Crystal & Case & Theory & Remark & Result \\
\hline
Nb on W's site in free-standing monolayer 2H-WTe2 & - & rev-vdW-DF2 & depends on the cell's size; a carrier spreads over the cell; not checked against measurements & formation energy of the neutral defect, referenced to bcc Nb and bcc W -1.06 eV \\
the gas-phase dissociative ionization e⁻ + AlMe2(SiMe3) → AlMe(SiMe3)⁺ + CH3 + 2 e⁻ & - & CCSD(T)//ωB97X-D3(BJ) & not checked against measurements & reaction threshold energy from thermochemistry at 0 K 9.13 eV \\
surface reaction between AlH3* and RhCl3* giving AlH3Cl* and RhCl2* on rhodium (111) & - & harmonic transition-state theory on RPBE//rev-vdW-DF2 & the barrier may be far too high, as the path may not begin at the reactant's lowest pose & log10(kf/s⁻¹) at 200 °C, per site at unit coverages 5.0; log10(kf/s⁻¹) at 300 °C, per site at unit coverages 6.2; log10(kf/s⁻¹) at 400 °C, per site at unit coverages 7.0; log10 of the reverse rate constant in s⁻¹ at 300 °C, per site at unit coverages -4.2 \\
bare, unpassivated (110) RuAl & O atom (bonded to C; one of 3 alike) of intact adsorbed dicobalt hexacarbonyl tert-butylacetylene, coverage 1.00 per nm² & r2SCAN on r2SCAN+rVV10 geometries & at best metastable, as a reacted form is lower & ground-state Bader charge of O -1.17 e; QTAIM charge of O in the presence of the core hole, including the hole's charge -0.73 e; core-hole-induced increase in the adsorbate's Bader electron count (overestimates CT) 0.75; initial-state O 1s CLS range over like atoms (max − min) 0.17 eV \\